Simulation summary

| Crystal | Space group | Functional | Result |
|---|---|---|---|
| Ca3MgSn2O8 | No. 15 | r2SCAN meta-GGA | B0 116 GPa |
| Nb3Ag2 | No. 139 | r2SCAN+rVV10 | density 9.40 g/cm³; energy relative to competing phases 109 meV per atom; energy of cohesion 5.22 eV atom⁻¹; DOS at EF 0.65 per eV per atom |
| NaLiBi2 | P4/mmm | r2SCAN meta-GGA | average energy of a set of vacancies 0.49 eV |
| W2C | Pbcn | r2SCAN meta-GGA | elongation of the Wulff shape 1.02; flatness of the equilibrium crystal shape 1.096; fractional area of the dominant set of symmetry-equivalent faces on the Wulff polyhedron 36 %; weighted surface energy γ̄ (Wulff shape) 2.86 J m⁻²; formation energy of a 5 nm nanoparticle 0.275 eV atom⁻¹; particle sphericity from the Wulff construction 0.95 |
| wurtzite GaAs | No. 186 | the study of doping limits (r2SCAN+rVV10, against HSE06's band edges) | EC − EF at the n-type doping limit -0.13 eV; p-type pinning energy relative to the VBM -1.08 eV |
| LiPdZn4 | No. 63 | r2SCAN+rVV10 | rigidity modulus 38 GPa; E-modulus 100 GPa |
| CsGdBeTe3 | No. 63 | r2SCAN meta-GGA | B0 21 GPa |
| Mg3Pd4In2 | R-3m | r2SCAN+rVV10 | ΔEf -0.65 eV atom⁻¹ |
| Zn2GeSe4 | No. 82 | r2SCAN+rVV10 | ΔEf -0.60 eV atom⁻¹ |
| CaFeO3 (001) surface | No. 62 | r2SCAN meta-GGA | surface energy per unit area 1.05 J m⁻² |
| Pr12Ni6Sb | Im-3 | r2SCAN+rVV10 | density 7.03 g/cm³; energy relative to competing phases 14 meV per atom; DOS at EF 1.03 per eV per atom |
| CaIn2Se4 | No. 66 | HSE06 hybrid DFT | computed direct gap Eg^dir 2.64 eV; computed Eg^SOC 2.43 eV |